LaTi2Mn3 in P4/mmm
functional: MACE-MPA-0 (machine-learned potential)
C44: 38.60 GPa
Poisson's ratio (Voigt–Reuss–Hill average): 0.244
longitudinal sound speed in the polycrystalline material: 4.436 km/s
transverse wave speed c_T in a polycrystalline solid: 2.580 km/s
Debye characteristic temperature from elastic data: 331.7 K

CsRb2K3TeS2Se3 in P1
functional: HSE
calculated bandgap energy: 1.84 eV

SrPbSSe in R3m
functional: DFT-LDA
ΔH_f: -1.37 eV/atom

In2GaAsPSb in Cm
functional: PET-MAD-S 1.6 (machine-learned potential)
VRH shear modulus G: 29.33 GPa
VRH Young's modulus: 74.79 GPa
Poisson's ratio (Voigt–Reuss–Hill average): 0.275
hardness (Vickers, empirical estimate): 4.429 GPa
longitudinal sound speed in the polycrystalline material: 4.217 km/s
transverse wave speed c_T in a polycrystalline solid: 2.349 km/s

Ti4Rh in R-3m
functional: r²SCAN
resistivity ρ at 300 K: 61.4 micro-ohm cm

Sr2SiF8 in C2/m, +3% uniaxial strain along [001]
functional: DFT-LDA
E_strain: 4.482 meV atom⁻¹
uniaxial stress (tension positive): 3.480 GPa

gamma-Si3N4 in Fd-3m
functional: GGA-PBEsol
lowest ω_opt(Γ) (< 0 if imaginary): 309.4 cm^-1
average lattice thermal conductivity at room temperature: 119.2 W/m-K
average lattice thermal conductivity of the isotopically pure crystal at room temperature: 122.9 W/m-K
lab value: Si3N4 (phase not stated): thermal conductivity = 30 W/(m K) (ceramic, dense)

Sn4Cd2SeTe5 in P3m1
functional: PET-OMat-S (machine-learned potential)
ΔH_f: -0.32 eV/atom

Na2AuCoO4 in Cm, +1.5% biaxial strain in the (100) plane
functional: r2SCAN+rVV10
magnetic moment per atom: 0.00 μ_B/atom

Cs4Au2PBi in Amm2
functional: r2SCAN+D3(BJ)-ATM
average ε_∞: 6.516
mean long-wavelength refractive index: 2.553

Ti3Mn2Pd in P4/mmm
functional: SevenNet-0 (machine-learned potential)
C44: 75.25 GPa
Poisson's ratio (Voigt–Reuss–Hill average): 0.332
longitudinal sound speed in the polycrystalline material: 6.154 km/s
transverse wave speed c_T in a polycrystalline solid: 3.086 km/s
Debye characteristic temperature from elastic data: 427.9 K

wurtzite MgTe in P63mc
functional: DD-r2SCANH
calculated bandgap energy: 4.01 eV
lab value: band gap = 3.49 eV (β, wurtzite, direct)